{"compound": "Ga-site W near the a-HfO2/a-InGa3Zn2O8 interface", "system": "1.5 angstroms inside the InGa3Zn2O8 (amorphous) from interface 1", "method": "HSE06 hybrid DFT", "remark": "one site in one model; one charge is only metastable; the glass itself may hold the carrier; this method missed its lab check", "E(+1/0) − E_V, with E_V of amorphous InGa3Zn2O8 [eV]": 3.81}